{"compound": "Pt4Zr2HfGe4", "space_group": "Immm, orthorhombic", "system": "under 4 GPa", "method": "DFT (r2SCAN)", "longest Zr–X distance (X = first-shell neighbor) [angstrom]": 3.235, "(V − V0)/V0 [%]": -2.086}
{"compound": "Ga12Ni3CuNb8", "space_group": "R-3m, rhombohedral", "method": "DFT (PBEsol)", "formation energy per atom [eV per atom]": -0.4}
{"compound": "SnAg2ZnS4", "space_group": "I222, orthorhombic", "method": "DFT (PBEsol)", "formation energy per atom [eV per atom]": -0.3}
{"compound": "RbTaP2O8", "space_group": "C2/m", "system": "+1% uniaxial strain along [001]", "method": "PET-MAD-S 1.6 (machine-learned potential)", "strain energy [meV/atom]": 0.148, "uniaxial stress (+ tensile, − compressive) [GPa]": 0.297}